Computed values

When a C atom (in C6H7; bonded to H and 2 C, and to Ru of the surface; one of 4 alike) of reacted Pt(MeCp)Me3 (split into C2H6Pt (on Ru), C6H7 (on Ru) and CH3 (on Ru)) on bare Ru(0001) (coverage 0.99 per nm²) is calculated with r2SCAN on r2SCAN+rVV10 geometries (remark: other products may be lower), the Bader charge of C (ground state) is -0.15 e, the Bader charge of C (with the core hole, counting its charge) is -1.19 e, the adsorbate's gain of Bader electrons with the core hole (which overstates the charge transfer) is 0.89 and the range of the initial-state C 1s shifts over the like atoms (highest less lowest) is 0.59 eV.
When a C atom (in C4H13HfN2O; bonded to 3 H and N; C-N 1.45 Å) of the adsorbed product of the step O-Hf(C5H5)(NMe2)2* + H2O → O-Hf(NMe2)2(OH)* + CpH (earlier: HfCp(NMe2)3 binds at O-H and loses NMe2 as HNMe2) on hydroxylated α-cristobalite SiO2(101) (single silanols, 4.9 OH/nm²) (coverage 0.61 per nm²) is calculated with r2SCAN on r2SCAN+rVV10 geometries (remark: the product may have lower forms), the Bader charge of C (ground state) is 0.41 e, the Bader charge of C (with the core hole, counting its charge) is -0.75 e and the adsorbate's gain of Bader electrons with the core hole (which overstates the charge transfer) is 0.11.
When a C atom (bonded to 2 H, N and C; one of 3 alike) of intact adsorbed NEt3 on bare Mo(110) (coverage 0.89 per nm²) is calculated with r2SCAN on r2SCAN+rVV10 geometries, the Bader charge of C (ground state) is 0.29 e, the Bader charge of C (with the core hole, counting its charge) is -0.79 e, the adsorbate's gain of Bader electrons with the core hole (which overstates the charge transfer) is 0.45 and the range of the initial-state C 1s shifts over the like atoms (highest less lowest) is 0.17 eV.